Computed values

With r²SCAN, we obtain for a (211)-oriented tetragonal Ba3GaO5 surface [I4/mcm, No. 140] (remark: perhaps lowered by a distortion) a surface energy of 0.6 J/m2.